| Crystal | Space group | Method | Remark | ΔEf [eV per atom] |
|---|---|---|---|---|
| GaVCGe | R3m, rhombohedral | revPBE | doubtful: it includes the strain energy of another functional's geometry | 0.34 |